Computed values

At the harmonic transition-state theory on rev-vdW-DF2 level, splitting of chemisorbed WOF into adsorbed WF and an oxygen adatom on Si-terminated WSi2(112) with the tetragonal structure (remark: this method missed its lab check on barriers) shows a log10 of the forward rate constant in s⁻¹ (200 °C) of -0.2, a log10 of the forward rate constant in s⁻¹ (300 °C) of 2.2 and a log10 of the forward rate constant in s⁻¹ (400 °C) of 3.8.
At the GGA-PBEsol level, calcium-doped Hf0.5Zr0.5O2 in the polar Pca2_1 phase, Ca on 3.12% of cation sites with compensating V_O on 1.56% of O sites (fully relaxed, one Zr16Hf15CaO63 special quasirandom structure (SQS), single-domain, x_1 along the long axis and x_3 along P, with P referenced to fluorite) (remark: not checked against measurements) shows a piezoelectric constant d33 of -2.0 pm/V, a piezoelectric constant d31 of -1.7 pm/V, a piezoelectric constant d32 of -2.8 pm/V, a piezoelectric constant d15 of -2.4 pm/V, a piezoelectric constant d24 of 8.4 pm/V and a piezoelectric constant d33,f of a clamped film (along c) of -3.47 pm/V.
At the ωB97M-V//ωB97X-D3(BJ) level, the gas-phase dissociation InF3(NHMe2)⁻ → InF2(NHMe2) + F⁻ (remark: not checked against measurements) shows a dissociation energy at 0 K of 2.72 eV.
At the r²SCAN level, self-trapped holes (peroxide, charge state +2) in amorphous In-Zn-O (In:Zn = 1:3) (in a few-Å radius around a VBM O site, initial first shell: 4 Zn at 1.91, 1.93, 1.97, 2.18 Å) (remark: a learned potential made the glass; not checked against measurements, and a related check on crystals missed; one site in one model; the holes would rather be in the valence band) shows a transition level below conduction band (+2/0) of 0.97 eV and a transition level above valence band (+2/0) of -0.01 eV.
According to LDA, anatase TiO2:Sc,Cl (1 Sc replacing Ti, 1 Cl replacing O, 8-formula-unit cell) (clamped single-domain crystal at 0 K, lowest-energy atomic arrangement found, optimized at zero stress, space group Cm, referred to ideal anatase axes a ≤ b) (remark: the same calculation in r2SCAN+rVV10 missed its lab check; a very soft mode makes the permittivity uncertain along one axis; functionals give different space groups; the cell is polar, so this may be a frozen ferroelectric's response) has a mean static permittivity of 70.1, a static permittivity along a of 43.6, a static permittivity along b of 143 and a static permittivity along c of 23.6.
At the r2SCAN+rVV10 level, the reaction O-[C2H6ClSi]* + MoCl5 → O-MoCl4* + [C2H6ClSi]Cl at a full inhibitor layer of dichlorodimethylsilane (bound by SiMe2Cl2 + H* → SiC2H6Cl* + HCl; 2.8 per nm²) on amorphous SiO2 with 4.1 OH/nm² (1.45 nm² periodic slab model) (remark: not checked against measurements; an unconfirmed saddle; one patch of a glass that a learned potential made; the slab has a lower form) shows a transition-state energy (relative to the separated reactants) of 2.06 eV and an activation barrier (from the adsorbed state) of 2.57 eV.
At the RPBE//r2SCAN+rVV10 level, the reaction Ge-H* + SiMe3(NMe2) → Ge-NMe2* + SiHMe3 (ligand's swap with surface hydrogen) on H-terminated Ge(100)-(2×1) with one H per dimer atom (1.28 nm² simulation cell) (remark: not checked against measurements) shows an adsorption energy before reaction (negative if bound) of 0.31 eV, a reaction energy (from the separated reactants to the separated products) of 0.54 eV, a reaction energy (from the separated reactants to the adsorbed products, before desorption) of 0.86 eV and a desorption energy of the gaseous product of -0.32 eV.
According to r2SCAN+rVV10, a surface Ga atom (bonded to 4 O, and to N of the adsorbate; 0.7 Å below the adsorbate-free surface's top heavy atom) beside reacted ZrCp(NMe2)3 (turned into C11H24N3Zr (with H from the slab, on Ga and O)) on amorphous InGaZnO4 with 6.9 OH groups/nm² (adsorbed at an areal density of 0.86/nm²) (remark: one small patch, and a learned potential made the glass; the surface is metastable, as it has a lower form; other products may be lower) has a shortest bond length Ga-O of 1.86 Å, a longest bond length Ga-O of 2.03 Å and a bond length Ga-N (to the adsorbate) of 2.03 Å.
According to ωB97X-D3(BJ), the transition state of the gas-phase silylation Sc(MeCp)3 + SiH4 → Sc(MeCp)2(SiH3) + MeCpH (singlet path; MeCpH: 1-methylcyclopentadiene) has a H-C distance (forming bond) of 1.45 Å and a H-C Mayer bond order (forming bond) of 0.40.
At the HSE level, interstitial carbon near the interfaces of SiO2 on the polar basal faces of 4H-SiC (0.5 Å deep in the 4H-SiC from interface 1, Si face (0001) in contact with SiO2, bonds to 2 C + 1 Si in charge state +2, to 1 C + 3 Si in charge state -2) (remark: one site in one model; this method missed its lab check) shows a transition level above valence band of 4H-SiC (+2/+1) of 0.82 eV, a transition level below conduction band of 4H-SiC (+2/+1) of 2.32 eV, a transition level above valence band of amorphous SiO2 (+2/+1) of 2.99 eV, a transition level below conduction band of amorphous SiO2 (+2/+1) of 4.48 eV, a transition level above valence band of 4H-SiC (+1/0) of 1.31 eV and a transition level below conduction band of 4H-SiC (+1/0) of 1.82 eV.
According to CCSD(T)//ωB97X-D3(BJ), the gas-phase dissociative ionization e⁻ + AlH3(CO) → AlH3 + CO⁺ + 2 e⁻ (remark: not checked against measurements) has a thermochemical threshold energy at 0 K of 14.39 eV.
According to r2SCAN-D4//ωB97X-D3(BJ), the gas-phase negative-ion formation process PdO + e⁻ → O⁻ + Pd (remark: not checked against measurements) has a thermochemical threshold energy at 0 K of 1.48 eV.
According to HSE06 on r2SCAN geometries, an In atom (bonded to 6 O; 2.79 Å from the defect) at interstitial H (charge +1; as a hydroxyl; nearest metals In at 2.6 Å, In at 2.7 Å, In at 2.8 Å, Ga at 2.9 Å and In at 3.5 Å) in amorphous indium gallium oxide with an atomic In:Ga ratio of 3:1 (remark: such values missed their lab check, which had only other elements; a learned potential made the glass) has a quadrupole coupling C_Q of ¹¹⁵In of -190 MHz.
At the transition-state theory on optB88-vdW//r2SCAN+rVV10 level, the reaction C7H5O* + H2 → benzaldehyde + H* at a full inhibitor layer of benzaldehyde (bound by benzaldehyde → C7H5O* + ½ H2; 2.0 per nm²) on clean Mo(110) (cell footprint 1.54 nm², gas pressure set to 10 Pa) (remark: r2SCAN+rVV10 missed its lab check on layers' densities and losses; a barrierless path may exist; the saddle covers only part of the step; the saddle may be that of another motion; the top comes before the co-reactant splits) shows a log10 of the net rate per site in s⁻¹, ignoring competing reactions (150 °C) of -22.8, a log10 of the net rate per site in s⁻¹, ignoring competing reactions (250 °C) of -16.3, a log10 of the net rate per site in s⁻¹, ignoring competing reactions (350 °C) of -12.3 and a log10 of the net rate per site in s⁻¹, ignoring competing reactions (450 °C) of -9.4.
According to HSE06 on r2SCAN geometries, hexagonal aluminum nitride (space group P6_3mc, No. 186) (wurtzite-type, sheared along [11-2-3] on (11-22) with the remaining stresses relaxed to zero) (remark: on a coarse k-mesh that may miss the band edges) has a band gap (at r2SCAN's highest stress) of 4.94 eV.
At the optB88-vdW//r2SCAN+rVV10 level, H2 adsorbed on amorphous Ta2O5 (4.7 OH per nm²) with Ru(EtCp)2 chemisorbed at a surface O-H site as O-Ru(EtCp)* after loss of one ethylcyclopentadiene molecule (1.27 nm² periodic slab model) (remark: not checked against measurements; one patch of a glass that a learned potential made; the adsorbed molecule has a nearly broken bond; the slab has a lower form) shows a molecular adsorption energy (negative if bound) of -0.39 eV.
According to HSE, the complex formed by a vacant gallium site and an interstitial hydrogen atom (Va_Ga–H_i) in zinc blende gallium arsenide (charge -1, spin 1/2, about Cs symmetry, nucleus: As with 4 Ga at 2.45 to 2.47 Å, 4.14 Å from the atom with the most spin, mean of 2 alike) (remark: probably depends on the cell's size) has a net spin on the atom (in its Voronoi cell) of 0.024 electrons, a net s spin on the atom (in its PAW sphere) of 0.001 electrons and a net p spin on the atom (in its PAW sphere) of 0.015 electrons.
According to HSE, C on O's site next to a vacancy of O in HfZrO4 (space group Pc) (polar orthorhombic phase, Hf and Zr in alternate (001) planes, charge +1, spin 1/2, on the O site with 2 Hf and 2 Zr at a mean 2.19 Å and the O site with 2 Hf and 2 Zr at a mean 2.19 Å, about C1 symmetry, nucleus: O with 2 Hf at 2.04 to 2.13 Å and 1 Zr at 2.14 Å, 2.84 Å from the atom with the most spin) (remark: this charge is never the stable one) has a net p spin on the atom (in its PAW sphere) of 0.026 electrons.
At the r2SCAN+rVV10 level, an isolated Cu adatom on Zr(0001) (remark: this method missed its lab check on metal adatoms; the slab's magnetism may be an artefact) shows an adsorption energy from the free atom (negative if bound) of -3.754 eV.
At the rev-vdW-DF2 on r2SCAN+rVV10 geometries level, the reaction Si-C + H2 → Si-H + H-C of one molecule with one Si-C bond in amorphous Si28B24N54C8H10 cell representing SiBCN with 8 at.% H (site selected as typical, Si–C distance 1.9 Å, first shell of 3 N and 1 C for the attacked Si, 2 B and 2 Si for the leaving C, Si–C–neighbor angles 99°, 107°, 119°) (remark: not checked against measurements; the glass is a bond-switching model; this glass's gap and easiest reactions may be those of defects) shows an energy of the molecule beside the bond before it reacts (relative to the free gas and the empty glass) of -0.20 eV.
According to r²SCAN, an interstitial oxygen atom (O_i) in orthorhombic titanium monosilicide (space group Pnma, No. 62) (alternative low-energy configuration, O coordinated to 4 Ti and 2 Si, 1.91 Å from the closest Ti site of the defect-free lattice) (remark: not checked against measurements) has a relative energy (above r2SCAN's most stable site, which has O next to 1 Si and 3 Ti; without zero-point energy) of 0.11 eV.
According to LAK, Ni6Si2B (space group P-62m) (r2SCAN structure) has a product ρλ of resistivity and mean free path (constant mean free path, along a) of 15.7 ×10⁻¹⁶ Ω m², a product ρλ of resistivity and mean free path (constant mean free path, along c) of 7.60 ×10⁻¹⁶ Ω m² and a product ρλ of resistivity and mean free path (constant mean free path, from the conductivity's mean over directions) of 11.6 ×10⁻¹⁶ Ω m².
According to r²SCAN, a Zn atom (bonded to 4 O; 3.84 Å from the defect) at an O vacancy holding two H (charge 0; as two H on metals; the missing O was bonded to 2 In and 1 Ga; nearest metals Ga at 1.8 Å, In at 2.1 Å, Zn at 3.0 Å, In at 3.2 Å and Zn at 3.4 Å) in amorphous In-Ga-Zn-O (In:Ga:Zn = 5:1:6) (remark: such values missed their lab check; a learned potential made the glass; includes a lasting rearrangement of the glass; the sign means little, as η is near 1) has a quadrupole coupling C_Q of ⁶⁷Zn of 13.9 MHz and a field-gradient asymmetry η of 0.90.
According to r2SCAN+rVV10, the reaction La-O + NH3 → La-NH2 + H-O of one molecule with one La-O bond in LaAlO3 (amorphous) (at one 2.79 Å bond picked for a low transition state, with the attacked La bonded to 6 O, and the leaving O to 4 La at angles of 87°, 127° and 130° to the bond, in the product) (remark: a learned potential made the glass; other bonds change too; the attacked bond doesn't fully break) has a distance from the attacked La to the leaving O of 2.95 Å, a distance from the attacked La to the molecule's N of 2.88 Å, a distance from the molecule's N to the transferred H of 1.54 Å and a distance from the leaving O to the transferred H of 1.02 Å.
According to PBE0-D3(BJ)/SMD//B3LYP-D4 with no outer waters and a literature proton hydration energy, the acid dissociation [Al(C2HO4)(H2O)4]²⁺ ⇌ [Al(C2O4)(H2O)4]⁺ + H⁺ in water (ligand, in any protonation state: oxalate) (remark: the same calculation in ωB97M-V/SMD missed its lab check; the method's mean absolute error on like measurements is 4.1 log units) has a pKa at 25 °C of -6.7.
At the rev-vdW-DF2 level, the reaction Rh(CH3CH(CH2)CH3)F* → RhF* + CH3CH(CH2)CH3* on Al/Rh-terminated RhAl(110) (remark: this method missed its lab check; further bonds break past the saddle) shows an activation barrier from the adsorbed reactant of 0.82 eV.
At the RPBE//r2SCAN+rVV10 level, the etch step *WOCl2 + *Cl → WOCl3(g) (the W is an adatom, and takes Cl from the terrace) on W(110) with 0.9 Cl/nm² on the terrace (in-plane supercell area: 1.13 nm2) (remark: not checked against measurements; a higher saddle may lie on the way; the open-shell product is less sure) shows an overall barrier (largest rise from any state to a later one, desorption included) of 3.70 eV.
At the GGA-PBEsol level, a vacant aluminum site (Va_Al) in tetragonal vanadium trialuminide (space group I4/mmm, No. 139) (TiAl3 prototype, Pearson symbol tI8) (remark: the same calculation in r2SCAN missed its lab check on diffusion in compounds) shows a migration barrier (in the basal plane) of 0.66 eV, an activation energy of diffusion, formation plus migration (in the basal plane, stoichiometric crystal at 300 °C) of 2.49 eV, a migration barrier counted from the lowest metastable state on its path (in the basal plane) of 0.46 eV, a migration barrier (along c) of 1.10 eV and an activation energy of diffusion, formation plus migration (along c, stoichiometric crystal at 300 °C) of 2.93 eV.
According to optB88-vdW//rev-vdW-DF2, CH3CCH on a ScSi(010) surface terminated by both Sc and Si atoms (indexed with c < a < b) (remark: the same calculation in rev-vdW-DF2 missed its lab check on binding energies) has a harmonic free energy of adsorption at 10 Pa (200 °C) of -0.50 eV, a harmonic free energy of adsorption at 10 Pa (300 °C) of -0.23 eV and a harmonic free energy of adsorption at 10 Pa (400 °C) of 0.04 eV.
According to rev-vdW-DF2, the reaction CH3CH* → CH3C* + H* on Si-terminated C54-TiSi2(111) (remark: not checked against measurements) has a reaction energy (each species adsorbed separately) of 0.12 eV.
At the ωB97M-V//ωB97X-D3(BJ) level, the gas-phase electron-impact dissociative ionization BCl2(OSiH3) + e⁻ → SiH3O⁺ (rearranged) + BCl2 + 2e⁻ (remark: not checked against measurements) shows a thermochemical threshold energy at 0 K of 12.59 eV.
At the LC-ωPBE-D3(BJ)/SMD//B3LYP-D4 level, the aqueous reaction H2O2 + SiH2(OH)(AsH2) → H2O + SiH2(OH)(OAsH2) (undissociated molecules at 1 mol/L in pure water, no explicit solvent) (remark: checked against only a few measurements) shows a Gibbs energy of reaction at 25 °C of -379.4 kJ/mol.